Computed values

With EAM (force field), we obtain for Ti4Co3Cu in Pmmm (+4.5% shear strain between [100] and [010]) (remark: without LO-TO splitting) a top optical phonon of 314 cm⁻¹.
Calculations on Li$_2$CaO$_2$ (lithium calcium oxide) in P-3m1 with DFT (PBEsol) yield a lowest optical phonon at the zone centre (negative if imaginary) of 250.8 cm⁻¹, a mean lattice thermal conductivity at 300 K of 9.295 W/(m K), a lattice thermal conductivity across the c axis at 300 K of 9.810 W/(m K), a lattice thermal conductivity along the c axis at 300 K of 8.265 W/(m K) and a mean lattice thermal conductivity at 300 K with a single isotope of each element of 9.419 W/(m K).
With PBEsol+DMFT, we obtain for ScPtNiSn intermetallic in F-43m a largest lasting moment of a d shell in the paramagnet of 0.115 μB, a largest instantaneous moment of a d shell of 0.953 μB and a mass enhancement of the quasiparticles of 1.233.
Calculations on ZrTi$_3$Si$_4$ (zirconium titanium silicide) in Pm with r2SCAN+SOC yield a volume of 16 Å³ per atom.
Calculations on NaSrP (sodium strontium phosphide) in R-3m with r2SCAN meta-GGA (remark: doubtful) yield a hole mass (harmonic mean over directions) of 0.698 m_e.
Calculations on AlPSSe$_3$ in P1 with r2SCAN+D3(BJ) yield a static permittivity of 8.
Calculations on PtS2Cl2 in C2/m (+2.4% uniaxial strain along [010], other dimensions held) with r2SCAN+D3(BJ) yield an energy relative to the unstrained cell of 4.964 meV/atom and a uniaxial stress, positive in tension of 3.132 GPa.
Calculations on Cd3SSe2 in P3m1 with HSE06 hybrid DFT yield a volume of 28 Å³ per atom.